Q: What does scalar-relativistic r²SCAN give for an isolated pair of neutral Os and Tl atoms (lowest electronic state found, the interaction energy over the bare nuclei's repulsion) (remark: not checked against measurements; lacks spin-orbit coupling, which matters here)?
A: The screening function at an interatomic distance of 1.2 Å is 0.00197, the screening function at an interatomic distance of 1.3 Å is 0.00139, the screening function at an interatomic distance of 1.4 Å is 0.000984, the screening function at an interatomic distance of 1.5 Å is 0.000690, the screening function at an interatomic distance of 1.6 Å is 0.000474 and the screening function at an interatomic distance of 1.8 Å is 0.000206.

Task: estimate the scalar-relativistic r²SCAN result for the isolated neutral Os–Hg diatomic system (lowest electronic state found, the interaction energy over the bare nuclei's repulsion) (remark: not checked against measurements; lacks spin-orbit coupling, which matters here).
Answer: screening function at an interatomic distance of 1.2 Å 0.00189, screening function at an interatomic distance of 1.3 Å 0.00134, screening function at an interatomic distance of 1.4 Å 0.000947, screening function at an interatomic distance of 1.5 Å 0.000671, screening function at an interatomic distance of 1.6 Å 0.000477 and screening function at an interatomic distance of 1.8 Å 0.000227